Calculated properties

| Formula | Case | Theory | Remark | Solution energy (hexagonal La₂O₃ consumed, monoclinic HfO₂ formed) [eV per La] | Absolute change in vacuum-level offset upon doping [eV] |
|---|---|---|---|---|---|
| free-standing (1̄11) slab of monoclinic (P21/c) Hf₀.₅Zr₀.₅O₂ with 6 cation layers | Hf and Zr in alternate planes, bare, doped with 2 La for Hf and 1 O vacancy per 44 Å² cell, dopants in the middle layers | r²SCAN on r²SCAN+rVV10 geometries | not checked against measurements | 1.017 | 0.32 |
| a free-standing (101) film of 6 cation layers cut from tetragonal (P42/nmc) HfO2 | indexed on a 3.6 × 3.6 × 5.2 Å cell, bare, doped with 2 La for Hf and 1 O vacancy per 45 Å² cell, dopants in the middle layers | r²SCAN+rVV10 | not checked against measurements; includes the doped film's leaving its phase | -0.480 | 0.48 |